Sc2CoP (Amm2) by SevenNet-0 (machine-learned potential) -> G_Hill 28.96 GPa, VRH Young's modulus 78.97 GPa, isotropic Poisson ratio (VRH) 0.363, longitudinal sound velocity vl (polycrystalline) 5.492 km s⁻¹, speed of sound (shear waves, polycrystal) 2.544 km s⁻¹, ΘD (elastic) 333.9 K
Y2IrNiAl (Imm2) by SevenNet-l3i5 (machine-learned potential) -> G_Hill 27.13 GPa, VRH Young's modulus 74.66 GPa, isotropic Poisson ratio (VRH) 0.376
Y3PdAg2 (P-3m1) by MACE-MPA-0 (machine-learned potential) -> G_Hill 30.13 GPa, VRH Young's modulus 78.85 GPa, C11 109.5 GPa, C12 50.92 GPa, C13 46.54 GPa, C33 110.1 GPa
Sc2Ni6Ge (C2/m) by SevenNet-0 (machine-learned potential) -> G_Hill 39.11 GPa, VRH Young's modulus 107.7 GPa, isotropic Poisson ratio (VRH) 0.377, longitudinal sound velocity vl (polycrystalline) 5.317 km s⁻¹, speed of sound (shear waves, polycrystal) 2.364 km s⁻¹, ΘD (elastic) 333.0 K